BaAu3 (space group No. 166)
functional: GGA-PBEsol
minimum optical phonon frequency ω_min at the Γ point (imaginary modes negative): 41.17 1/cm
basal-plane ρe-ph at room temperature: 15.10 μΩ cm
c-axis electron-phonon resistivity at room temperature: 143.2 μΩ cm
dimensionless electron–phonon coupling λel-ph: 0.366
electron mean free path at room temperature: 9.694 nm

LaCoPoO6 (space group No. 149), (0001) plane strained biaxially by +1.5%
functional: r²SCAN
minimum optical phonon frequency ω_min at the Γ point (imaginary modes negative): 114.6 1/cm
ε∞ (isotropic average): 6.074
long-wavelength refractive index n∞ averaged over polarisation directions: 2.465

A15 Ti3Pt, under +3% shear between [001] and [110]
functional: EAM (force field)
minimum optical phonon frequency ω_min at the Γ point (imaginary modes negative): 66.06 1/cm

CsSrP (space group R-3m)
functional: PET-OMat-S (machine-learned potential)
minimum optical phonon frequency ω_min at the Γ point (imaginary modes negative): -50.88 1/cm

Ti3Cu4Sn2 (space group No. 189)
functional: GGA-PBEsol
minimum optical phonon frequency ω_min at the Γ point (imaginary modes negative): 51.27 1/cm

CsK2Ag2H5 (space group C2/m)
functional: GGA-PBEsol
minimum optical phonon frequency ω_min at the Γ point (imaginary modes negative): -1035 1/cm

Ba2Cu3AgO4 (space group No. 12), uniaxially strained by +2% along [010]
functional: GGA-PBEsol
minimum optical phonon frequency ω_min at the Γ point (imaginary modes negative): 30.37 1/cm
ε∞ (isotropic average): 6.229
long-wavelength refractive index n∞ averaged over polarisation directions: 2.496

Cd4SnSSe4 (space group No. 160), using the Pb4SnSSe4 cell parameters
functional: GGA-PBEsol
minimum optical phonon frequency ω_min at the Γ point (imaginary modes negative): -40.21 1/cm

ZnLaYAl (space group No. 216)
functional: HSE
minimum optical phonon frequency ω_min at the Γ point (imaginary modes negative): 110.8 1/cm

SrNiCu2 (space group R3m)
functional: HSE
minimum optical phonon frequency ω_min at the Γ point (imaginary modes negative): 62.92 1/cm

CrMoIr8 (space group No. 83)
functional: PET-OMat-S (machine-learned potential)
minimum optical phonon frequency ω_min at the Γ point (imaginary modes negative): 106.1 1/cm

Sr3PbSe4 (space group No. 123), (001) plane strained biaxially by +1%
functional: GGA-PBEsol
minimum optical phonon frequency ω_min at the Γ point (imaginary modes negative): 28.37 1/cm

Ba2ZnAu (space group P3m1)
functional: GGA-PBEsol
minimum optical phonon frequency ω_min at the Γ point (imaginary modes negative): 29.24 1/cm
basal-plane ρe-ph at room temperature: 108.8 μΩ cm
c-axis electron-phonon resistivity at room temperature: 119.0 μΩ cm
dimensionless electron–phonon coupling λel-ph: 0.657
electron mean free path at room temperature: 2.205 nm

Li3AsSe3S (space group No. 8)
functional: GGA-PBEsol
minimum optical phonon frequency ω_min at the Γ point (imaginary modes negative): 47.24 1/cm
ε∞ (isotropic average): 5.945
long-wavelength refractive index n∞ averaged over polarisation directions: 2.438

Ga3AlSb3N (space group No. 25)
functional: GGA-PBEsol
minimum optical phonon frequency ω_min at the Γ point (imaginary modes negative): 44.65 1/cm

CaScAg2Pb2 (space group No. 164)
functional: r²SCAN
minimum optical phonon frequency ω_min at the Γ point (imaginary modes negative): 48.90 1/cm